V_O defect in the interface region of a-La2O3 on a-HfO2, at a depth of 1.2 Å in amorphous La2O3 from interface 1, with 1 Hf and 3 La nearest neighbors | HISS (remark: one site in one model; the same calculation in HSE06 missed its lab check) | effective correlation energy U_eff at charge state 0: 0.77 eV | effective correlation energy U_eff at charge state -1: 0.28 eV
molecular O2 at an interstitial site in a-In-Ga-O (In:Ga atomic ratio 1:5), void-adjacent site where it sits as triplet O2 in charge state 0, neither O bonded to a metal | DD-PBE0 (remark: a learned potential made the glass; not checked against measurements, and a related check on crystals missed; one site in one model) | effective correlation energy U_eff: 0.72 eV
near-interface Si vacancy, HfO2/SiO2 on (110) Si, on the Si side, 4.4 Å from interface 1 (SiO2 on the top (110) face of Si), site with 4 Si nearest neighbors | HSE06 (remark: one site in one model; a nearby site is lower; a lower state of another sort isn't counted; this method missed its lab check) | effective correlation energy U_eff at charge state +1: 0.18 eV | effective correlation energy U_eff at charge state 0: 0.71 eV | effective correlation energy U_eff at charge state -1: 0.17 eV
vacant As site close to the coherent, pseudomorphic In0.5Al0.5As/In0.5Ga0.5As(001) interface, 0.7 Å into the In0.5Ga0.5As from interface 1, at a site bonded to 1 Al + 1 Ga + 2 In | TASK (remark: one site in one model; the same calculation in HSE06 missed its lab check) | effective correlation energy U_eff at charge state +2: -0.52 eV | effective correlation energy U_eff at charge state +1: 1.48 eV | effective correlation energy U_eff at charge state 0: 0.03 eV | effective correlation energy U_eff at charge state -1: 0.46 eV